DFT results

According to DFT (r2SCAN), KSrSiTe₃ [C2/m] has a density of 3.82 g/cm³, an energy above competing phases of -12 meV/atom and a cohesive energy of 3.47 eV/atom.
At the DFT (r2SCAN) level, YTa2O5N [Pnma] shows a density of 8.23 g/cm³, an energy above competing phases of 62 meV/atom and a cohesive energy of 7.38 eV/atom.
According to r2SCAN+rVV10, Li₃In₃SiTe₄Se₄ [P2] has a density of 4.62 g/cm³, an energy above competing phases of 26 meV/atom and a cohesive energy of 3.32 eV/atom.
At the r2SCAN+rVV10 level, BaTa₁₈Mo₁₆As₄ [P4/mmm] shows a density of 12.58 g/cm³, an energy above competing phases of 25 meV/atom, a cohesive energy of 6.99 eV/atom and a states at Fermi level of 0.54 per eV per atom.
At the r2SCAN+U level, TiSi₂O₆ [C2] shows a density of 2.58 g/cm³.
At the r2SCAN+U level, CuMn₂AlO₆ [C2/c] shows a density of 4.59 g/cm³.
According to DFT (r2SCAN), KU₂Pt₄ [Immm] has a density of 13.30 g/cm³, an energy above competing phases of 194 meV/atom, a cohesive energy of 5.56 eV/atom and a states at Fermi level of 0.87 per eV per atom.
At the DFT (PBEsol) level, Ce₃O [P4/nmm] shows a density of 8.96 g/cm³, an energy above competing phases of 79 meV/atom and a states at Fermi level of 1.77 per eV per atom.
According to DFT (PBEsol), ReRuAlSi₂ [I4mm] has a density of 9.40 g/cm³, an energy above competing phases of -11 meV/atom and a states at Fermi level of 0.13 per eV per atom.
According to DFT (r2SCAN), VBO₄ [I4̄] has a density of 2.49 g/cm³, an energy above competing phases of 17 meV/atom and a cohesive energy of 6.19 eV/atom.
According to DFT (r2SCAN), Ta₂Nb₂C₃Sb₂ [P3̄m1] has a density of 9.50 g/cm³, an energy above competing phases of 56 meV/atom, a cohesive energy of 6.81 eV/atom and a states at Fermi level of 0.40 per eV per atom.
According to DFT (r2SCAN), HfTi₂Sn₃B₂O₉N₂ [P3] has a density of 4.50 g/cm³, an energy above competing phases of 58 meV/atom and a cohesive energy of 6.17 eV/atom.